An In atom (with a share of the trapped electrons; neighbours O at 2.09, 2.11, 2.18 and 2.39 Å; nearest metal In at 2.68 Å; 4.05 Å from the defect) at interstitial H (charge -1; as a hydroxyl; nearest metals Ga at 2.5 Å, Zn at 2.7 Å, In at 3.0 Å, In at 3.2 Å and Zn at 3.6 Å) in a-InGaZnO4 was studied in LAK on r2SCAN geometries (remark: such values missed their lab check, which had only other elements; a learned potential made the glass; metals trap two of the electrons, and in HSE06 such forms are almost never as stable as charge +1; includes a lasting rearrangement of the glass), where its quadrupole coupling C_Q of ¹¹⁵In equals -306 MHz and its field-gradient asymmetry η equals 0.73. the reaction CCHCHCHCCHCH2CO* + O* → CCHCHCHCCCH2CO* + OH* on Rh(211) was studied in r2SCAN+rVV10//rev-vdW-DF2 (remark: the same calculation in rev-vdW-DF2 missed its lab check; the slab's lower magnetic state isn't used), where its activation barrier from the separately adsorbed reactants equals 1.63 eV. the gas-phase ion-pair formation e⁻ + Zr(OMe)4(CO) → Zr(OMe)4⁻ + CO⁺ + e⁻ was studied in r2SCAN-D4//ωB97X-D3(BJ) (remark: not checked against measurements), where its thermochemical threshold energy at 0 K equals 14.30 eV. Within scalar-relativistic r2SCAN, the magnesium–lutetium neutral-atom pair in isolation (lowest electronic state found, relative to the separate atoms) (remark: not checked against measurements) is found to have an interaction energy (0.6 Å apart) of 672.1 eV, an interaction energy (0.7 Å apart) of 388.5 eV, an interaction energy (0.8 Å apart) of 239.5 eV, an interaction energy (0.9 Å apart) of 156.1 eV, an interaction energy (1 Å apart) of 104.6 eV and an interaction energy (1.1 Å apart) of 70.91 eV. Within HSE06 on r2SCAN geometries (VASP), interstitial Na at the extrinsic stacking fault on (111) in GaAs (F-43m) (charge +1, relative to its lowest site in the bulk on the polar fault's lower-energy side) (remark: not checked against measurements; uncertain by about 0.005 eV from the potential step across the fault) is found to have a site energy (0.4 Å from the fault's middle towards the anion face, beside 4 Ga and 6 As) of -0.026 eV and a site energy (3.2 Å from the fault's middle towards the cation face, beside 3 As and 3 Ga) of -0.443 eV. the gas-phase ligand exchange RhCl3 + Si2H6 → RhHCl2 + SiH3SiH2Cl was studied in collision theory for hard spheres 5 Å across (remark: not checked against measurements; no saddle was found, and the real rate may be far lower; one step's saddle wasn't found in DFT; needs a change of spin, so may be far slower), where its log10 of an upper bound on the rate constant in cm³ molecule⁻¹ s⁻¹ (100 °C, singlet path, high-pressure limit) equals -9.5, its log10 of an upper bound on the rate constant in cm³ molecule⁻¹ s⁻¹ (200 °C, singlet path, high-pressure limit) equals -9.4, its log10 of an upper bound on the rate constant in cm³ molecule⁻¹ s⁻¹ (300 °C, singlet path, high-pressure limit) equals -9.4 and its log10 of an upper bound on the rate constant in cm³ molecule⁻¹ s⁻¹ (400 °C, singlet path, high-pressure limit) equals -9.4. the beryllium–oxygen neutral-atom pair in isolation (lowest electronic state found, spin-unrestricted) was studied in scalar-relativistic MP2 (remark: unlike r2SCAN's), where its net number of unpaired spins (0.15 Å apart) equals 2 and its net number of unpaired spins (0.6 Å apart) equals 2. gaseous SiO (10 Pa in 100 Pa of N2) was studied in unimolecular rate theory on ωB97M-V//PBE0-D3(BJ) (remark: this method missed its lab check on main-group rates), where its log10 of an upper bound on the total one-step unimolecular decomposition rate in s⁻¹ (100 °C) equals -104.3, its log10 of an upper bound on the total one-step unimolecular decomposition rate in s⁻¹ (200 °C) equals -80.8, its log10 of an upper bound on the total one-step unimolecular decomposition rate in s⁻¹ (300 °C) equals -65.5 and its log10 of an upper bound on the total one-step unimolecular decomposition rate in s⁻¹ (400 °C) equals -54.8.